First-principles data

With r2SCAN+rVV10 on rev-vdW-DF2 geometries, we obtain for an ordered monolayer of the phosphonic acid C4H11O3P (R-PO(OH)2 → RPO3H* + ½ H2, R = butyl) on clean Al(111) (4.84 molecules/nm², 1 per cell) (remark: not checked against measurements; a thicker slab binds a little more weakly) a reaction energy per molecule relative to the uncoated surface and gas-phase molecules (negative = favorable) of -2.73 eV. With optB88-vdW on rev-vdW-DF2 geometries, we obtain for an ordered monolayer of the phosphonic acid C2H7O3P (R-PO(OH)2 → RPO3H* + H*, R = ethyl, H* on a surface anion) on pristine (110) surface of rutile SnO$_{2}$ (4.66 molecules/nm², 2 per cell) (remark: not checked against measurements; sensitive to the slab's thickness; not every molecule is bonded to the surface) a reaction energy per molecule relative to the uncoated surface and gas-phase molecules (negative = favorable) of -2.85 eV. Calculations on an ordered monolayer of the phosphonic acid C11H25O3P (R-PO(OH)2 → RPO3H* + ½ H2, R = undecyl) on clean Ni(111) (3.21 molecules/nm², 1 per cell) with r2SCAN+rVV10 on rev-vdW-DF2 geometries (remark: not checked against measurements) yield a reaction energy per molecule relative to the uncoated surface and gas-phase molecules (negative = favorable) of -2.66 eV and a bare-substrate work function of 5.02 eV. With BEEF-vdW on rev-vdW-DF2 geometries, we obtain for an ordered monolayer of the sulfonic acid C6H6O3S (R-SO3H → RSO3* + H*, R = phenyl, H* on a surface anion) on bare (10$\bar{1}$0)-oriented GaN surface (4.06 molecules/nm², 2 per cell) (remark: not checked against measurements) a reaction energy per molecule relative to the uncoated surface and gas-phase molecules (negative = favorable) of -3.41 eV. Calculations on an ordered monolayer of the phosphonic acid C10H6F17O3P (R-PO(OH)2 → RPO3H* + H*, R = 1H,1H,2H,2H-perfluorodecyl, H* on a surface anion) on bare (10$\bar{1}$0)-oriented AlN surface (2.59 molecules/nm², 2 per cell) with rev-vdW-DF2 (remark: not checked against measurements; protons moved, so the layer isn't quite the equation's product) yield a reaction energy per molecule relative to the uncoated surface and gas-phase molecules (negative = favorable) of -6.99 eV and a monolayer formation energy per unit area from the uncoated surface and the gas (negative if favourable) of -18.1 eV/nm². With BEEF-vdW on rev-vdW-DF2 geometries, we obtain for an ordered monolayer of the phosphonic acid C7H9O3P (R-PO(OH)2 → RPO3H* + H*, R = benzyl, H* on a surface anion) on pristine (110) surface of rutile TiO$_{2}$ (5.23 molecules/nm², 2 per cell) (remark: not checked against measurements; sensitive to the slab's thickness; not every molecule is bonded to the surface; protons moved, so the layer isn't quite the equation's product) a reaction energy per molecule relative to the uncoated surface and gas-phase molecules (negative = favorable) of -1.21 eV. With r2SCAN+rVV10 on rev-vdW-DF2 geometries, we obtain for an ordered monolayer of the silanetriol C6H8O3Si (O-H* + R-Si(OH)3 → O-Si(OH)2R* + H2O, R = phenyl) on hydroxylated monoclinic ZrO$_{2}$($\bar{1}$11) with 4.5 bridging OH per nm² (4.51 molecules/nm², 2 per cell) (remark: not checked against measurements; the silanes aren't cross-linked; includes a rearrangement of the surface) a reaction energy per molecule relative to the uncoated surface and gas-phase molecules (negative = favorable) of -1.42 eV. Calculations on an ordered monolayer of the amine C4H11N (R-NH2 → RNH2*, R = butyl) on clean Ir(111) (3.93 molecules/nm², 1 per cell) with r2SCAN+rVV10 on rev-vdW-DF2 geometries (remark: not checked against measurements; a thicker slab probably binds a little more strongly) yield a reaction energy per molecule relative to the uncoated surface and gas-phase molecules (negative = favorable) of -1.57 eV.